We ran PET-OMAD-S (machine-learned potential) on Ba₄Ge₃O₁₂Sn in P1, No. 1 ((001)-plane biaxial strain: -1%) and found that its strain energy per atom is 1.160 meV per atom and its average in-plane stress (tensile positive) is -1.081 GPa.
When CuNb₄Ru₅ in C2/m, No. 12 is calculated with HSE, the volume is 15 Å³ per atom.